Simulation summary

According to DFT-PBEsol, the (11-20) surface of Pb4SSe2Te (space group R3m) (4.3 Å film) has an electron affinity (EA) of 3.3 eV. At the r²SCAN+rVV10 level, a neutral In-on-Ti antisite (next to 4 Sn and 8 Ti) in Ti5In2Sn (space group I4/mmm) (40-atom cell, from the pure elements) shows a formation enthalpy of 0.2 eV. At the hybrid DFT (HSE06) level, CsRbNa2Se2 (space group P4mm) shows a calculated widest band gap in the vicinity of the Fermi level of 2.886 eV and a calculated occupied-unoccupied gap of 2.886 eV. At the hybrid DFT (HSE06) level, Ag substituting for Cd in MgCd2O3 (space group Cmc21) (1 in 12) shows a calculated widest band gap in the vicinity of the Fermi level of 1.638 eV, a calculated occupied-unoccupied gap of 1.638 eV, a net magnetic moment of the simulation cell (spin only) of 1 Bohr magnetons and a largest local magnetic moment (spin contribution) of 0.426 Bohr magnetons. According to DFT (r2SCAN), Pt2Pd8Sn (space group C2/m) has an average volume per atom of 15 Å³ per atom. According to DFT-PBEsol, monoclinic Ti3NiPt3Bi4 (space group Cm) (remark: doubtful: the gap is so narrow that the bands may be inverted) has an electron effective mass m* of 0.39 m_0. At the MS-PBEl level, a neutral native O interstitial (O_i) in monoclinic Zn4HfSnO8 (space group P2/m) (28-atom supercell, referenced to the pure elements) (remark: doubtful: it includes the strain energy of another functional's geometry) shows a formation enthalpy of 1.5 eV. At the r²SCAN+D3(BJ) level, a sheet of orthorhombic BSe (boron monoselenide) (space group Fmm2) (1-layer-thick film) shows a VBM depth below vacuum of 5.9 eV. At the DFT-PBEsol level, a neutral Cd vacancy (VCd) (next to 1 S and 3 Se) in monoclinic ordered Cd0.4Zn0.6S0.6Se0.4 (space group Cm) (30-atom supercell, referenced to the pure elements) (remark: doubtful) shows a formation enthalpy of 2.6 eV. At the DFT (r2SCAN) level, substitutional H on the O site (HO) in tetragonal MgAl2O4 (magnesium aluminum oxide) (space group I4_1/amd) (on 1 of 16 sublattice sites) shows an a-axis lattice constant of 5.718 Å, a unit-cell parameter c of 8.127 Å and a per-atom volume change ΔV/V0 of 0.759 %. Measurements on SnO (P4/nmm) find an electron affinity of 3.8 eV (printed film about 4 nm thick, UPS). According to EV93, the (010) surface of orthorhombic SnO (stannous oxide) (space group P2_12_12_1) (5.4 Å thin film) has an electron affinity (EA) of 2.6 eV. At the WC level, a neutral As antisite on the Al site (AsAl) (next to 4 As) in orthorhombic ordered In0.6Al0.4P0.4As0.6 (space group Imm2) (30-atom simulation cell) shows a calculated widest band gap in the vicinity of the Fermi level of 0.231 eV and a calculated occupied-unoccupied gap of 0.231 eV. At the TASK level, trigonal CsAgRuCl6 (space group P312) shows a net spin moment of 0.2 μ_B/atom. According to DFT (r2SCAN), Co substituting for Pt in Mg5Rh2Pt (space group Pbam) (1 in 4) has an a-axis lattice constant of 5.490 Å, a lattice parameter b of 10.73 Å, a unit-cell parameter c of 4.363 Å, an average nearest-neighbor distance at the 8-coordinate dopant site of 2.616 Å and a per-atom volume change ΔV/V0 of -0.880 %. According to hybrid DFT (HSE06), a neutral Sc vacancy (VSc) (site 3 of 6) in orthorhombic YSc6GaN8 (space group Pmm2) (32-atom supercell, referenced to the pure elements) (remark: doubtful: it includes the strain energy of another functional's geometry) has a formation enthalpy of 10.5 eV. At the PBEsol+DMFT level, trigonal BaMnP2Se8 (space group P-3) shows a maximum PM-phase persistent d-shell moment of 3.500 Bohr magnetons and a highest instantaneous on-site magnetic moment of the d electrons of 3.701 Bohr magnetons. According to r²SCAN+D3(BJ), substitutional Cl on the S site (ClS) (site 2 of 3) in trigonal TaSnS3Se (space group P3m1) (on 1 of 12 sublattice sites) has an a-axis lattice constant of 3.559 Å, a unit-cell parameter c of 12.07 Å, an average nearest-neighbor distance at the 3-coordinate dopant site of 2.703 Å and a per-atom volume change ΔV/V0 of 1.344 %. According to DFT-PBEsol, the (010) surface of MgZn6Ga2 (space group Immm) (3.7 Å film) has a work function of 4.0 eV. According to hybrid DFT (HSE06), hexagonal TaVB4 (11-20) (space group P6/mmm) (7.6 Å thin film) has a work function of 4.9 eV. At the SevenNet-l3i5 (machine-learned potential) level, ScOsGe (space group P-62m) shows an E_form of -0.6 eV/atom. According to DFT-PBEsol, a neutral Au-on-In antisite in Au7CuIn2Sb2 (space group C2/m) (24-atom cell) has a near-Fermi-level density of states (DOS, window half-width ≈ 0.4 eV) of 0.403 states/eV per atom. At the DFT-PBEsol level, substitutional P on the C site (P_C) (next to 3 Ti and 3 Zr) in rhombohedral Zr2Ti2VC5 (space group R-3m) (on 1 of 20 sublattice sites) shows a near-Fermi-level density of states (DOS, window half-width ≈ 0.4 eV) of 0.273 states/eV per atom. At the AM05 level, a neutral Al-on-Co antisite in Hf3RhCo2Al3 (space group P31m) (27-atom cell, from the pure elements) (remark: doubtful: it includes the strain energy of another functional's geometry) shows a formation enthalpy of 0.3 eV. According to hybrid DFT (HSE06), the (110) surface of GeO2 (space group C2/m) (11.3 Å film) has a surface energy per unit area of 1.8 J/m^2.